Within DFT-PBEsol, Al$_{8}$WMo$_{5}$ [Amm2] is found to have a D(E) averaged from about 0.4 eV below to about 0.4 eV above E$_{F}$ of 0.699 states/eV per atom.